ωB97M-V/SMD//B3LYP-D4 with 12 explicit outer waters predicts that the aqueous equilibrium [Sn(NH3)2(H2O)2]²⁺ ⇌ [Sn(NH3)2(OH)(H2O)]⁺ + H⁺ (remark: this method missed its lab check; the method's mean absolute error on like measurements is 1.6 log units) has an acidity constant pK_a at 25 °C of 3.6 and a standard reaction free energy ΔG° at 25 °C of 20.5 kJ mol⁻¹. r2SCAN+rVV10 predicts that the reaction MoCl5 → MoCl4* + Cl* at a full inhibitor layer of butyltrihydroxysilane (bound by Si(nBu)(OH)3 → SiC4H11O3* + ½ H2; 5.4 per nm²) on bare tungsten(110) (1.48 nm² cell) (remark: not checked against measurements; from a constrained structure, not a true saddle; the inhibitors move aside, over an unknown barrier) has an apparent activation energy relative to the separated reactants of 3.50 eV and a ΔETS, inhibited minus uninhibited surface, each at its best site of 10.26 eV. HSE06 on r2SCAN geometries gives an O atom (bonded to 3 In; 2.96 Å from the defect) at an O vacancy holding one H (charge -1; as H on metal; the missing O was bonded to 3 In and 1 Ga; nearest metals Ga at 1.3 Å, In at 1.7 Å, In at 2.6 Å, In at 2.6 Å and In at 3.7 Å) in amorphous In-Ga mixed oxide with a molar In-to-Ga ratio of 3:1 (remark: such values missed their lab check; a learned potential made the glass; metals trap two of the electrons, and in HSE06 such forms are almost never as stable as charge +1) a nuclear quadrupole coupling constant C_Q of ¹⁷O of 5.02 MHz. HSE06 on r2SCAN geometries gives a Zn atom (neighbours O at 1.90, 1.94, 1.95 and 2.03 Å; nearest metal Zn at 2.92 Å; 4.0 Å from the defect) at an O vacancy holding two H (charge +1; as two H on metals; the missing O was bonded to 1 In and 3 Zn; nearest metals In at 1.9 Å, Zn at 2.1 Å, Zn at 2.2 Å, Zn at 2.4 Å and In at 3.3 Å) in amorphous In-Zn mixed oxide with a molar In-to-Zn ratio of 1:3 (remark: a learned potential made the glass; the structure isn't a minimum in HSE06; this form is never the stable one in HSE06) a site-projected s spin magnetisation (PAW sphere) of -0.003 electrons, a p-electron spin moment of the atom within its PAW sphere of 0.001 electrons and a l = 2 spin population in the atom's PAW augmentation sphere of 0.010 electrons. r2SCAN+rVV10 predicts that (0001)-oriented wurtzite GaN between short-circuited oxygen-terminated RuO2(101) electrodes (8 cation planes thick, rutile RuO2 strained to fit the film, single domain) (remark: not checked against measurements) has a mean cation–anion relative polar displacement along the plane normal in the bulk of 0.64 Å. r2SCAN predicts that an Os atom occupying a Hf lattice site in m-hafnium dioxide (net spin 0 μB at charge -2 and 1 μB at charge -3) (remark: a lower electronic state was found; one charge is never the lowest (negative U); such values missed their lab check) has a lattice relaxation energy in charge state -2, starting from the relaxed structure of charge state -3 of 2.05 eV. RPBE//r2SCAN+rVV10 predicts that the reaction Al* + NbCl5(g) → [1 Nb in Al's place, with 2 Cl adsorbed]* + AlCl3(g) at a top Al atom (originally bonded to 3 O) on unmodified α-Al2O3(0001) surface (1.37 nm² cell) (remark: not checked against measurements) has a reaction energy ΔE of the surface conversion of -2.16 eV. r2SCAN predicts that a Zn atom (bonded to 5 O; to 4 O without the defect; 3.56 Å from the defect) at an O vacancy holding two H (charge 0; as two H on metals; the missing O was bonded to 4 In; nearest metals In at 2.1 Å, In at 2.3 Å, In at 2.3 Å, In at 2.5 Å and Zn at 3.5 Å) in a-InGaZnO4 (low density, 5.53 g/cc) (remark: such values missed their lab check; a learned potential made the glass; the structure isn't a minimum in HSE06) has a ⁶⁷Zn NQCC (C_Q) of -15.8 MHz and an EFG asymmetry parameter η of 0.71. RPBE//rev-vdW-DF2 predicts that the reaction step ScBr3* + Al(N(CH3)2)3* → ScBr2* + Al(N(CH3)2)3Br* on Al3Sc(111) with both Al and Sc in the terminating layer (remark: this method puts whole depositions too far uphill) has a reaction energy with each species adsorbed separately of 1.09 eV. CCSD(T)//ωB97X-D3(BJ) predicts that gaseous AlBrI2 (name: bromodiiodoaluminium) has an IE_v of 9.82 eV and an adiabatic ionization potential of 9.54 eV. RPBE on r2SCAN+rVV10 geometries predicts that single Ni atom on freestanding graphene with a H-terminated four-atom hole (one C and its three neighbours), one H on each of 6 rim atoms (remark: not checked against measurements; leaving the opening costs more) has an energy barrier for passing through the monolayer from the landing site of 0.57 eV. r2SCAN+rVV10 gives antipolar orthorhombic (Pbca) HfO2 with Gd on 6.25% of the cation sites, Ti on 3.12% of the cation sites and compensating vacancies on 1.56% of the O sites (stress-free, one quasi-random Hf29Gd2TiO63 cell) a mean qB(Gd) of 2.21 e, a mean qB(Hf) of 2.73 e, a mean qB(Ti) of 2.35 e and a mean qB(O) of -1.36 e. RPBE//rev-vdW-DF2 predicts that the reaction TaCp(CO)2* → Ta(CO)2* + (Cp)* on Si-terminated TaSi2(10-12) (remark: this method puts whole depositions too far uphill; the surface itself rearranges) has a reaction energy with each species adsorbed separately of 0.71 eV. LDA predicts that polar o-HfO2 with 3.12% of the cations replaced by Ca and 1.56% of the O sites left vacant as compensation ((111) film at +3% biaxial strain, one quasi-random Hf31CaO63 cell, single domain, axis 1 the long one and 3 along the polarization as counted from fluorite) (remark: not checked against measurements; functionals disagree widely) has an effective thin-film piezoelectric coefficient d33,f (substrate-clamped, along the surface normal) of 3.71 pm/V. ωB97X-D3(BJ) predicts that the reactant adduct in the vapor-phase ligand-exchange step MoO2Br2 + Al(C2H5)3 → MoO2(C2H5)Br + Al(C2H5)2Br (singlet) has a Mo–Br distance (bond broken in the reaction) of 2.36 Å, a molybdenum-bromine bond order from Mayer analysis for the bond that the reaction breaks of 1.10, an Al–C distance (bond broken in the reaction) of 1.98 Å, an aluminum-carbon bond order from Mayer analysis for the bond that the reaction breaks of 1.00, a molybdenum–carbon distance for the bond that the reaction forms of 3.80 Å and a Mayer bond order (MBO) of the Mo–C bond created during the reaction of 0.00. r2SCAN+rVV10 predicts that TiO2:Bi,H (rutile, 1 Bi_Ti + 1 H_i in 8 f.u.) (lowest arrangement found, stress-free, space group P1) (remark: not checked against measurements) has an O contribution to the valence band maximum of 0.60, a Bi contribution to the valence band maximum of 0.25, a Ti contribution to the valence band maximum of 0.14, a relative contribution of Ti orbitals to the CB edge of 0.95 and a relative contribution of O orbitals to the CB edge of 0.05. r2SCAN-D4//ωB97X-D3(BJ) predicts that gaseous IrOF2⁺ (singlet, cation of: difluorooxoiridium) has a singlet–triplet splitting ΔEST (triplet minus singlet, no ZPE) of 0.11 eV. rev-vdW-DF2 predicts that a bilayer of WSSe (Se-W-S from the bottom) on MoSSe (Se-Mo-S from the bottom) midway between AbA BcB and AbA CaC stacking (sites lettered from the bottom, anions in capitals, strained to a common lattice) (remark: not checked against measurements; sensitive to the choice of valence shells) has an energy difference ΔE with respect to the AbA BcB stacking order of 11.96 meV per unit cell and an interlayer spacing d (between the facing atomic planes) of 3.210 Å. r2SCAN+rVV10 gives t-Hf0.5Zr0.5O2:Ba (P42/nmc) with 3.12% Ba on the cation sublattice and 1.56% charge-compensating V_O on the O sublattice (clamped to the polar phase's (001) plane at -3% biaxial strain, in its own lowest orientation, one quasi-random Zr16Hf15BaO63 cell) (remark: not checked against measurements; the tetragonal cell is distorted, and is tetragonal only on average) a tr(ε∞)/3 of 4.87. r2SCAN + Boltzmann transport with a constant relaxation time predicts that sudburyite (palladium monoantimonide) in P63/mmc (r2SCAN structure) (remark: this method missed its lab check on Hall coefficients for a constant mean free path) has a weak-field ordinary Hall coefficient at 295 K with the magnetic field along the a axis of 0.050 ×10⁻¹⁰ m³/C, an ordinary Hall resistivity per unit field ρH/B at 295 K for weak B along c (negative for electron-like conduction) of -1.13 ×10⁻¹⁰ m³/C and a low-field ordinary Hall constant at 295 K, averaged over field directions (positive if hole-like) of -0.344 ×10⁻¹⁰ m³/C. r2SCAN+rVV10 predicts that wurtzite AlN with Mg on 12.5% of the cation sites and Zr on 12.5% of the cation sites, with the dopants filling adjacent basal planes in turn (stress-free, Al36Mg6Zr6N48 cell, single domain) (remark: not checked against measurements) has an e33 of 1.32 C/m2, an e31 of -0.48 C/m2, an e15 of -0.48 C/m2 and a piezoelectric modulus e31,f of a laterally clamped film of -0.95 C/m2. rev-vdW-DF2 predicts that the splitting of surface-bound MoI into surface-bound Mo and I atoms on (10-11)-oriented, Si-terminated hexagonal MoSi2 (remark: the surface itself rearranges; the saddle is mainly another motion than the bond's breaking) has a length of the breaking Mo-I bond in the transition state of 2.76 Å, an imaginary frequency of the transition state (magnitude, rigid slab) of 18 cm^-1, a Bader charge on the adsorbate in the transition state (net) of -0.12 e and a ZPE difference between transition state and initial state of -0.01 eV. r2SCAN with semicore states predicts that a Zn atom (bonded to 4 O at 1.90 to 2.07 Å) in a-In–Ga–Zn–O with cation ratio In:Ga:Zn = 3:1:2 (defect-free, quenched sample 6) (remark: such values missed their lab check; a learned potential made the glass) has a ⁶⁷Zn NQCC (C_Q) of 19.0 MHz. PBEsol on r2SCAN+rVV10 geometries gives an unsupported 8-cation-layer (011) slab cleaved from ferroelectric o-Hf0.5Zr0.5O2 (Pca21) (polar axis c, Hf and Zr in alternate planes, with 1 × (3 O replaced by 2 N) on each face per 37 Å² cell) (remark: not checked against measurements) an energy of the parent bulk crystal relative to the bulk monoclinic (P21/c) phase of 55.2 meV per cation and a vacuum level step across the film (positive-polarization side minus negative-polarization side) of -0.51 eV.